First-principles data

We ran r2SCAN+rVV10 on Lu8 Te1 (space group P-62m, no. 189) and found that its largest principal plasma frequency is 4.02 eV and its ratio of the highest to the intermediate plasma energy ħω_p is 2.4. We ran r2SCAN+rVV10 on Mo3 Ra1 Se3 (space group P6_3/m, no. 176) and found that its largest principal plasma frequency is 4.30 eV and its ratio of the highest to the intermediate plasma energy ħω_p is 6.7. When Al1 H4 Th2 (space group I4/mcm, no. 140) is calculated with r2SCAN+rVV10, the largest principal plasma frequency is 4.03 eV and the ratio of the highest to the intermediate plasma energy ħω_p is 1.3. We ran r2SCAN+rVV10 on As2 Ca1 Ni4 (space group P4_2/mnm, no. 136) and found that its largest principal plasma frequency is 3.55 eV and its ratio of the highest to the intermediate plasma energy ħω_p is 1.2.